1. neutral Ni atom interacting with a neutral Kr atom in vacuum, lowest electronic state found, spin-unrestricted: scalar-relativistic r²SCAN ⟨S²⟩(R = 2 Å) 0.49, ⟨S²⟩(R = 2.2 Å) 2.01, ⟨S²⟩(R = 2.4 Å) 2.01, ⟨S²⟩(R = 2.6 Å) 2.01, ⟨S²⟩(R = 2.8 Å) 2.01
2. neutral Zn atom interacting with a neutral Cs atom in vacuum, lowest electronic state found, spin-unrestricted: scalar-relativistic r²SCAN ⟨S²⟩(R = 0.3 Å) 0.75, ⟨S²⟩(R = 0.35 Å) 0.75, ⟨S²⟩(R = 0.4 Å) 0.75, ⟨S²⟩(R = 0.45 Å) 8.76, ⟨S²⟩(R = 0.5 Å) 3.75, ⟨S²⟩(R = 0.6 Å) 3.76
3. an isolated pair of neutral He and Xe atoms, lowest electronic state found, spin-unrestricted: scalar-relativistic r²SCAN ⟨S²⟩(R = 0.1 Å) 0.78, ⟨S²⟩(R = 0.125 Å) 2.00, ⟨S²⟩(R = 0.15 Å) 2.00, ⟨S²⟩(R = 0.2 Å) 0.26, ⟨S²⟩(R = 0.25 Å) 0.00, ⟨S²⟩(R = 0.3 Å) 0.00
4. neutral Ge atom interacting with a neutral Lu atom in vacuum, lowest electronic state found, spin-unrestricted: scalar-relativistic r²SCAN ⟨S²⟩(R = 0.35 Å) 3.76, ⟨S²⟩(R = 0.4 Å) 0.76, ⟨S²⟩(R = 0.45 Å) 0.75, ⟨S²⟩(R = 0.5 Å) 0.75, ⟨S²⟩(R = 0.6 Å) 3.76, ⟨S²⟩(R = 0.7 Å) 3.77
5. neutral Se atom interacting with a neutral Y atom in vacuum, lowest electronic state found, spin-unrestricted: scalar-relativistic r²SCAN ⟨S²⟩(R = 0.7 Å) 0.75, ⟨S²⟩(R = 0.8 Å) 0.75, ⟨S²⟩(R = 0.9 Å) 0.75, ⟨S²⟩(R = 1 Å) 3.75, ⟨S²⟩(R = 1.1 Å) 3.75, ⟨S²⟩(R = 1.2 Å) 3.75
6. neutral Sn atom interacting with a neutral Ta atom in vacuum, lowest electronic state found, spin-unrestricted: scalar-relativistic r²SCAN ⟨S²⟩(R = 0.4 Å) 4.22, ⟨S²⟩(R = 0.45 Å) 0.75, ⟨S²⟩(R = 0.5 Å) 0.76, ⟨S²⟩(R = 0.6 Å) 0.76, ⟨S²⟩(R = 0.7 Å) 0.76, ⟨S²⟩(R = 0.8 Å) 0.76
7. neutral Co atom interacting with a neutral Sr atom in vacuum, lowest electronic state found, spin-unrestricted: scalar-relativistic r²SCAN ⟨S²⟩(R = 1.2 Å) 0.75, ⟨S²⟩(R = 1.3 Å) 0.75, ⟨S²⟩(R = 1.4 Å) 0.75, ⟨S²⟩(R = 1.5 Å) 0.75, ⟨S²⟩(R = 1.6 Å) 0.76, ⟨S²⟩(R = 1.8 Å) 0.95
8. neutral Ni atom interacting with a neutral Xe atom in vacuum, lowest electronic state found, spin-unrestricted: scalar-relativistic r²SCAN ⟨S²⟩(R = 0.7 Å) 0.23, ⟨S²⟩(R = 0.8 Å) 0.00, ⟨S²⟩(R = 0.9 Å) 0.00, ⟨S²⟩(R = 1 Å) 0.00, ⟨S²⟩(R = 1.1 Å) 0.00, ⟨S²⟩(R = 1.2 Å) 0.00
9. neutral B atom interacting with a neutral Re atom in vacuum, lowest electronic state found, spin-unrestricted: scalar-relativistic r²SCAN ⟨S²⟩(R = 0.5 Å) 0.00, ⟨S²⟩(R = 0.6 Å) 0.00, ⟨S²⟩(R = 0.7 Å) 0.00, ⟨S²⟩(R = 0.8 Å) 0.00, ⟨S²⟩(R = 0.9 Å) 2.01, ⟨S²⟩(R = 1 Å) 2.02
10. neutral F atom interacting with a neutral Zr atom in vacuum, lowest electronic state found, spin-unrestricted: scalar-relativistic r²SCAN ⟨S²⟩(R = 1.6 Å) 3.75
11. an isolated pair of neutral O and Xe atoms, lowest electronic state found, spin-unrestricted: scalar-relativistic r²SCAN ⟨S²⟩(R = 0.5 Å) 0.00, ⟨S²⟩(R = 0.6 Å) 0.19, ⟨S²⟩(R = 0.7 Å) 0.00, ⟨S²⟩(R = 0.8 Å) 0.00, ⟨S²⟩(R = 0.9 Å) 0.00, ⟨S²⟩(R = 1 Å) 0.00
12. neutral Ni atom interacting with a neutral Ru atom in vacuum, lowest electronic state found, spin-unrestricted: scalar-relativistic r²SCAN ⟨S²⟩(R = 0.7 Å) 2.03, ⟨S²⟩(R = 0.8 Å) 2.07, ⟨S²⟩(R = 0.9 Å) 2.16, ⟨S²⟩(R = 1 Å) 2.24, ⟨S²⟩(R = 1.1 Å) 2.26, ⟨S²⟩(R = 1.2 Å) 2.20
13. neutral In atom interacting with a neutral Ba atom in vacuum, lowest electronic state found, spin-unrestricted: scalar-relativistic r²SCAN ⟨S²⟩(R = 0.8 Å) 3.76, ⟨S²⟩(R = 0.9 Å) 1.76, ⟨S²⟩(R = 1 Å) 0.76, ⟨S²⟩(R = 1.1 Å) 0.76, ⟨S²⟩(R = 1.2 Å) 0.76, ⟨S²⟩(R = 1.3 Å) 0.76
14. an isolated pair of neutral Cr and Ni atoms, lowest electronic state found, spin-unrestricted: scalar-relativistic r²SCAN ⟨S²⟩(R = 2 Å) 6.72
15. neutral F atom interacting with a neutral Mn atom in vacuum, lowest electronic state found, spin-unrestricted: scalar-relativistic r²SCAN ⟨S²⟩(R = 0.9 Å) 0.00, ⟨S²⟩(R = 1 Å) 6.00, ⟨S²⟩(R = 1.1 Å) 6.00, ⟨S²⟩(R = 1.2 Å) 6.04, ⟨S²⟩(R = 1.3 Å) 6.09, ⟨S²⟩(R = 1.4 Å) 6.20
16. neutral Cr atom interacting with a neutral Sb atom in vacuum, lowest electronic state found, spin-unrestricted: scalar-relativistic r²SCAN ⟨S²⟩(R = 2.2 Å) 5.02, ⟨S²⟩(R = 2.4 Å) 5.34
17. an isolated pair of neutral Be and Sc atoms, lowest electronic state found, spin-unrestricted: scalar-relativistic r²SCAN ⟨S²⟩(R = 0.3 Å) 0.75, ⟨S²⟩(R = 0.35 Å) 0.75, ⟨S²⟩(R = 0.4 Å) 0.75, ⟨S²⟩(R = 0.45 Å) 0.75, ⟨S²⟩(R = 0.5 Å) 0.75, ⟨S²⟩(R = 0.6 Å) 0.76
18. neutral Cl atom interacting with a neutral Os atom in vacuum, lowest electronic state found, spin-unrestricted: scalar-relativistic r²SCAN ⟨S²⟩(R = 0.3 Å) 0.76, ⟨S²⟩(R = 0.35 Å) 0.76, ⟨S²⟩(R = 0.4 Å) 0.76, ⟨S²⟩(R = 0.45 Å) 0.76, ⟨S²⟩(R = 0.5 Å) 0.76, ⟨S²⟩(R = 0.6 Å) 0.76
19. an isolated pair of neutral Y and Pt atoms, lowest electronic state found, spin-unrestricted: scalar-relativistic r²SCAN ⟨S²⟩(R = 1.4 Å) 0.75, ⟨S²⟩(R = 1.5 Å) 0.75, ⟨S²⟩(R = 1.6 Å) 0.75, ⟨S²⟩(R = 1.8 Å) 0.75, ⟨S²⟩(R = 2 Å) 0.76
20. neutral Si atom interacting with a neutral Sn atom in vacuum, lowest electronic state found, spin-unrestricted: scalar-relativistic r²SCAN (remark: the basis may hold a barely bound electron too tightly) ⟨S²⟩(R = 0.45 Å) 2.00
21. an isolated pair of neutral H and Cd atoms, lowest electronic state found, spin-unrestricted: scalar-relativistic r²SCAN ⟨S²⟩(R = 0.05 Å) 0.76, ⟨S²⟩(R = 0.07 Å) 0.76, ⟨S²⟩(R = 0.1 Å) 0.76, ⟨S²⟩(R = 0.125 Å) 0.76, ⟨S²⟩(R = 0.15 Å) 0.76, ⟨S²⟩(R = 0.2 Å) 0.76
22. neutral S atom interacting with a neutral Cs atom in vacuum, lowest electronic state found, spin-unrestricted: scalar-relativistic r²SCAN ⟨S²⟩(R = 0.6 Å) 0.76, ⟨S²⟩(R = 0.7 Å) 3.76, ⟨S²⟩(R = 0.8 Å) 3.76, ⟨S²⟩(R = 0.9 Å) 3.76, ⟨S²⟩(R = 1 Å) 0.75, ⟨S²⟩(R = 1.1 Å) 0.75
23. an isolated pair of neutral Na and Co atoms, lowest electronic state found, spin-unrestricted: scalar-relativistic r²SCAN ⟨S²⟩(R = 1.6 Å) 2.05, ⟨S²⟩(R = 1.8 Å) 2.04, ⟨S²⟩(R = 2 Å) 2.05, ⟨S²⟩(R = 2.2 Å) 2.05
24. an isolated pair of neutral P and Sn atoms, lowest electronic state found, spin-unrestricted: scalar-relativistic r²SCAN ⟨S²⟩(R = 0.6 Å) 0.75, ⟨S²⟩(R = 0.7 Å) 0.75, ⟨S²⟩(R = 0.8 Å) 0.75, ⟨S²⟩(R = 0.9 Å) 0.75, ⟨S²⟩(R = 1 Å) 0.76, ⟨S²⟩(R = 1.1 Å) 0.76
25. neutral Nb atom interacting with a neutral Hg atom in vacuum, lowest electronic state found, spin-unrestricted: scalar-relativistic r²SCAN ⟨S²⟩(R = 0.35 Å) 0.75, ⟨S²⟩(R = 0.4 Å) 1.76, ⟨S²⟩(R = 0.45 Å) 3.76, ⟨S²⟩(R = 0.5 Å) 3.75, ⟨S²⟩(R = 0.6 Å) 3.76, ⟨S²⟩(R = 0.7 Å) 3.77
26. neutral Ru atom interacting with a neutral W atom in vacuum, lowest electronic state found, spin-unrestricted: scalar-relativistic r²SCAN ⟨S²⟩(R = 0.35 Å) 2.00, ⟨S²⟩(R = 0.4 Å) 0.81, ⟨S²⟩(R = 0.45 Å) 6.02, ⟨S²⟩(R = 0.5 Å) 6.00, ⟨S²⟩(R = 0.6 Å) 6.00, ⟨S²⟩(R = 0.7 Å) 6.00
27. neutral I atom interacting with a neutral Hg atom in vacuum, lowest electronic state found, spin-unrestricted: scalar-relativistic r²SCAN ⟨S²⟩(R = 0.9 Å) 1.28, ⟨S²⟩(R = 1 Å) 0.76, ⟨S²⟩(R = 1.1 Å) 0.75, ⟨S²⟩(R = 1.2 Å) 0.75, ⟨S²⟩(R = 1.3 Å) 0.75, ⟨S²⟩(R = 1.4 Å) 0.75
28. neutral Ni atom interacting with a neutral Cd atom in vacuum, lowest electronic state found, spin-unrestricted: scalar-relativistic r²SCAN ⟨S²⟩(R = 0.7 Å) 0.00, ⟨S²⟩(R = 0.8 Å) 0.00, ⟨S²⟩(R = 0.9 Å) 2.01, ⟨S²⟩(R = 1 Å) 2.01, ⟨S²⟩(R = 1.1 Å) 2.01, ⟨S²⟩(R = 1.2 Å) 0.00
29. an isolated pair of neutral S and Rb atoms, lowest electronic state found, spin-unrestricted: scalar-relativistic r²SCAN ⟨S²⟩(R = 1.1 Å) 0.75, ⟨S²⟩(R = 1.2 Å) 0.75, ⟨S²⟩(R = 1.3 Å) 0.75, ⟨S²⟩(R = 1.4 Å) 0.75, ⟨S²⟩(R = 1.5 Å) 0.75, ⟨S²⟩(R = 1.6 Å) 0.75
30. neutral Li atom interacting with a neutral Sb atom in vacuum, lowest electronic state found, spin-unrestricted: scalar-relativistic r²SCAN ⟨S²⟩(R = 0.1 Å) 0.00, ⟨S²⟩(R = 0.125 Å) 0.00, ⟨S²⟩(R = 0.15 Å) 0.00, ⟨S²⟩(R = 0.2 Å) 0.00, ⟨S²⟩(R = 0.25 Å) 0.00, ⟨S²⟩(R = 0.3 Å) 0.00
31. an isolated pair of neutral Zr and La atoms, lowest electronic state found, spin-unrestricted: scalar-relativistic r²SCAN ⟨S²⟩(R = 1.4 Å) 3.76, ⟨S²⟩(R = 1.5 Å) 3.76, ⟨S²⟩(R = 1.6 Å) 3.76, ⟨S²⟩(R = 1.8 Å) 0.76, ⟨S²⟩(R = 2 Å) 0.76, ⟨S²⟩(R = 2.2 Å) 1.11
32. neutral S atom interacting with a neutral Tl atom in vacuum, lowest electronic state found, spin-unrestricted: scalar-relativistic r²SCAN ⟨S²⟩(R = 0.7 Å) 0.75, ⟨S²⟩(R = 0.8 Å) 0.75, ⟨S²⟩(R = 0.9 Å) 0.75, ⟨S²⟩(R = 1 Å) 0.76, ⟨S²⟩(R = 1.1 Å) 0.76, ⟨S²⟩(R = 1.2 Å) 0.76